DFT results

According to DD-PBE0 on HSE06 geometries, the tin-oxygen pair (Sn_{Hf}–O_{i}) in monoclinic HfO2 (P2_1/c, no. 14) (charge +1, spin 1/2, about C1 symmetry, nucleus: O with 1 Sn at 2.03 Å, 2 Hf at 2.08 to 2.13 Å and 1 O at 2.32 Å, 2.32 Å from the atom with the most spin) has an isotropic ¹⁷O hyperfine coupling a of -13.7 MHz, an axial ¹⁷O hyperfine coupling b (A∥ = a + 2b) of -12.4 MHz, a quadrupole coupling eQVzz/h of ¹⁷O of -4.17 MHz and a net spin on the atom (in its Voronoi cell) of 0.069 electrons.